DFT results

When PtCu3 (Pm-3m) is calculated with RPBE + Boltzmann transport (remark: the same calculation in r2SCAN missed its lab check), the electron mean free path λ at 295 K, from the ρλ product and the phonon-limited resistivity is 25.7 nm and the current-weighted mean electron scattering length λ$_{mfp}$ at 295 K is 28.5 nm. When Al$_3$Pt$_2$ (P$\bar{3}$m1, No. 164) is calculated with PBEsol + Boltzmann transport (remark: the same calculation in r2SCAN missed its lab check), the electron mean free path λ along a at 295 K, from the ρλ product and the phonon-limited resistivity is 27.7 nm, the electron mean free path in the c direction at 295 K, as the ρλ product over the electron-phonon resistivity is 30.1 nm, the current-weighted average electronic mean free path in the a direction at 295 K is 29.4 nm and the current-weighted electron MFP along c at 295 K is 31.9 nm. We ran r2SCAN + spin-orbit coupling + Boltzmann transport on CrB-type TaB (remark: the same calculation in r2SCAN missed its lab check) and found that its electron mean free path λ along a at 295 K, from the ρλ product and the phonon-limited resistivity is 15.5 nm, its electron mean free path λ along b at 295 K, from the ρλ product and the phonon-limited resistivity is 15.7 nm, its electron mean free path in the c direction at 295 K, as the ρλ product over the electron-phonon resistivity is 15.3 nm, its current-weighted average electronic mean free path in the a direction at 295 K is 17.2 nm, its electron mean free path along [010], weighted by contribution to the current, at 295 K is 17.2 nm and its current-weighted electron MFP along c at 295 K is 16.8 nm. We ran r2SCAN + spin-orbit coupling + Boltzmann transport on WAl$_5$ (P6$_3$22, No. 182) (remark: the same calculation in r2SCAN missed its lab check) and found that its electron mean free path λ along a at 295 K, from the ρλ product and the phonon-limited resistivity is 23.6 nm, its electron mean free path in the c direction at 295 K, as the ρλ product over the electron-phonon resistivity is 20.8 nm, its current-weighted average electronic mean free path in the a direction at 295 K is 24.2 nm and its current-weighted electron MFP along c at 295 K is 23.3 nm. We ran PBEsol + Boltzmann transport on LuCd2 (P6/mmm) (remark: the same calculation in r2SCAN missed its lab check; the phonons aren't converged; the lattice has imaginary phonons at 295 K in one or more functionals) and found that its electron mean free path λ along a at 295 K, from the ρλ product and the phonon-limited resistivity is 7.59 nm, its electron mean free path in the c direction at 295 K, as the ρλ product over the electron-phonon resistivity is 5.51 nm, its current-weighted average electronic mean free path in the a direction at 295 K is 8.11 nm and its current-weighted electron MFP along c at 295 K is 6.00 nm. We ran r2SCAN + Boltzmann transport on A15 Mo3Ge (Pm-3n) (remark: this method missed its lab check) and found that its electron mean free path λ at 295 K, from the ρλ product and the phonon-limited resistivity is 6.21 nm and its current-weighted mean electron scattering length λ$_{mfp}$ at 295 K is 6.42 nm. We ran r2SCAN + Boltzmann transport on V$_2$B$_3$ (Cmcm, No. 63) (remark: this method missed its lab check) and found that its electron mean free path λ along a at 295 K, from the ρλ product and the phonon-limited resistivity is 8.12 nm, its electron mean free path λ along b at 295 K, from the ρλ product and the phonon-limited resistivity is 7.87 nm, its electron mean free path in the c direction at 295 K, as the ρλ product over the electron-phonon resistivity is 7.74 nm, its current-weighted average electronic mean free path in the a direction at 295 K is 9.04 nm, its electron mean free path along [010], weighted by contribution to the current, at 295 K is 8.71 nm and its current-weighted electron MFP along c at 295 K is 8.73 nm. We ran PBEsol + Boltzmann transport on RhTi$_2$ (I4/mmm, No. 139) (remark: the same calculation in r2SCAN missed its lab check) and found that its electron mean free path λ along a at 295 K, from the ρλ product and the phonon-limited resistivity is 15.3 nm, its electron mean free path in the c direction at 295 K, as the ρλ product over the electron-phonon resistivity is 14.1 nm, its current-weighted average electronic mean free path in the a direction at 295 K is 15.9 nm and its current-weighted electron MFP along c at 295 K is 15.4 nm. When SnP (I4mm, No. 107) is calculated with r2SCAN + spin-orbit coupling + Boltzmann transport (remark: the same calculation in r2SCAN missed its lab check), the electron mean free path λ along a at 295 K, from the ρλ product and the phonon-limited resistivity is 14.9 nm, the electron mean free path in the c direction at 295 K, as the ρλ product over the electron-phonon resistivity is 14.9 nm, the current-weighted average electronic mean free path in the a direction at 295 K is 15.5 nm and the current-weighted electron MFP along c at 295 K is 14.2 nm. We ran r2SCAN + Boltzmann transport on nickeline (NiAs) (P63/mmc) (remark: this method missed its lab check; the lattice has imaginary phonons at 295 K in one or more functionals) and found that its electron mean free path λ along a at 295 K, from the ρλ product and the phonon-limited resistivity is 6.10 nm, its electron mean free path in the c direction at 295 K, as the ρλ product over the electron-phonon resistivity is 5.24 nm, its current-weighted average electronic mean free path in the a direction at 295 K is 6.37 nm and its current-weighted electron MFP along c at 295 K is 6.28 nm. We ran PBEsol + Boltzmann transport on In$_2$RhLi (Fm$\bar{3}$m, No. 225) (remark: the same calculation in r2SCAN missed its lab check) and found that its electron mean free path λ at 295 K, from the ρλ product and the phonon-limited resistivity is 11.3 nm and its current-weighted mean electron scattering length λ$_{mfp}$ at 295 K is 11.8 nm. When Au$_2$Nb (P6/mmm, No. 191) is calculated with PBEsol + Boltzmann transport (remark: the same calculation in r2SCAN missed its lab check; the phonons aren't converged; the lattice has imaginary phonons at 295 K in one or more functionals), the electron mean free path λ along a at 295 K, from the ρλ product and the phonon-limited resistivity is 11.7 nm, the electron mean free path in the c direction at 295 K, as the ρλ product over the electron-phonon resistivity is 9.51 nm, the current-weighted average electronic mean free path in the a direction at 295 K is 12.4 nm and the current-weighted electron MFP along c at 295 K is 10.4 nm.